First-principles data

When Ba2RuSnO6 in P4/mmm (-0.5% biaxial strain in the (001) plane) is calculated with MACE-MPA-0 (machine-learned potential), the E(ε) − E(0) is 0.552 meV atom⁻¹ and the average of the two in-plane principal stresses (tension taken as positive) is -1.277 GPa.